[GGA-PBEsol] ZrNbSi2 in P21/m: density of states within about 0.2 eV of the Fermi level = 0.469 states/eV per atom
[WC] Mo2Pt in R32: density of states within about 0.2 eV of the Fermi level = 0.836 states/eV per atom
[GGA-PBEsol] molybdenum (Mo): density of states within about 0.2 eV of the Fermi level = 0.622 states/eV per atom, mean Fermi velocity = 8.042 10⁵ m/s, shear modulus (Hill average) = 128.7 GPa, Young's modulus (Hill average) = 334.7 GPa, elastic constant C11 = 497.1 GPa, elastic constant C12 = 171.3 GPa; vs measured: shear modulus = 117 GPa (297 K), Young's modulus = 325 GPa (293 K), C11 = 460 GPa (bcc, single crystal, 298 K), C12 = 172.4 GPa (bcc, single crystal, 298 K)
[PBE+D3(BJ)] titanium disulfide (TiS₂) in P3̄m1: density of states within about 0.2 eV of the Fermi level = 0.179 states/eV per atom, mean Fermi velocity = 3.312 10⁵ m/s
[revPBE] B1 hafnium nitride: density of states within about 0.2 eV of the Fermi level = 0.316 states/eV per atom, mean Fermi velocity = 10.52 10⁵ m/s
[SCAN] Li₃Pb in Fm3̄m: density of states within about 0.2 eV of the Fermi level = 0.307 states/eV per atom, mean Fermi velocity = 8.683 10⁵ m/s
[r2SCAN+D4] CuSiO3 in Pmn21: density of states within about 0.2 eV of the Fermi level = 0.294 states/eV per atom
[r²SCAN] LaHg in Pm3̄m, constrained to the LaZn lattice: density of states within about 0.2 eV of the Fermi level = 1.236 states/eV per atom, mean Fermi velocity = 3.971 10⁵ m/s
[GGA-PBE] CoRuNi₂Ge₄ in Pm, -2.4% uniaxial deformation along [010]: density of states within about 0.2 eV of the Fermi level = 0.434 states/eV per atom
[r²SCAN] TaTiNb₂Cu₄ in P4mm, at 4 GPa: density of states within about 0.2 eV of the Fermi level = 0.699 states/eV per atom
[GGA-PBEsol] TaCrAlC in P3̄m1, at 15 GPa: density of states within about 0.2 eV of the Fermi level = 0.383 states/eV per atom
[rev-vdW-DF2] Pt₃Se₄S₂ in R3, -2% (0001) biaxial strain (remark: doubtful): density of states within about 0.2 eV of the Fermi level = 0.140 states/eV per atom
[r²SCAN] CuPt-ordered InGaSb₂, +2% (112̄0) biaxial strain: density of states within about 0.2 eV of the Fermi level = 0.011 states/eV per atom
[LDA] WTiO₄ in I4̄m2, -1.5% (001) biaxial strain: density of states within about 0.2 eV of the Fermi level = 0.254 states/eV per atom, energy relative to the unstrained cell = 12.78 meV/atom, mean in-plane stress, positive in tension = -13.17 GPa
[GGA-PBEsol] WHfSe2Te2 in P-6m2, +1% uniaxial strain along [11-20]: density of states within about 0.2 eV of the Fermi level = 0.331 states/eV per atom
[GGA-PBEsol] PtNi₃Si₄ in Pm, +0.5% (001) biaxial strain: density of states within about 0.2 eV of the Fermi level = 0.282 states/eV per atom, energy relative to the unstrained cell = 0.582 meV/atom, mean in-plane stress, positive in tension = 1.446 GPa
[AM05] WC-type vanadium nitride (remark: doubtful): density of states within about 0.2 eV of the Fermi level = 0.143 states/eV per atom
[r²SCAN] Na₄BaCS in P6̄m2, constrained to the Na₄SrCS lattice: density of states within about 0.2 eV of the Fermi level = 0.399 states/eV per atom
[r²SCAN] MoReSe₄ in P6̄m2: density of states within about 0.2 eV of the Fermi level = 0.552 states/eV per atom
[r²SCAN] Nb₂CuAl in Pmmm, +2% (001) biaxial strain: density of states within about 0.2 eV of the Fermi level = 0.644 states/eV per atom, mean Fermi velocity = 3.853 10⁵ m/s, mean in-plane stress, positive in tension = 4.888 GPa
[rev-vdW-DF2] ScTaSe₂Te₂ in P6̄m2: density of states within about 0.2 eV of the Fermi level = 0.958 states/eV per atom
[revTPSS] Pb2BiTaO6 in P4/mmm: density of states within about 0.2 eV of the Fermi level = 0.163 states/eV per atom
[PBE+D3(BJ)] GaN in P-6m2: density of states within about 0.2 eV of the Fermi level = 0.261 states/eV per atom, mean Fermi velocity = 4.898 10⁵ m/s, energy relative to the P63mc structure = 642.6 meV/atom
[GGA-PBEsol] L10 NiFe, (001)-plane biaxial strain: +2.4%, cell clamped out of plane: density of states within about 0.2 eV of the Fermi level = 0.655 states/eV per atom, mean Fermi velocity = 4.579 10⁵ m/s, spin polarisation near the Fermi level = -47.64 %, largest spin moment on one atom = 2.623 μB, energy relative to the unstrained cell = 16.09 meV/atom, mean in-plane stress, positive in tension = 9.650 GPa; vs measured: unstrained Fe0.5Ni0.5 (alloy, Fm-3m): ordered moment = 2.54 μB (single crystal, for Fe, 300 K, disordered, neutron scattering)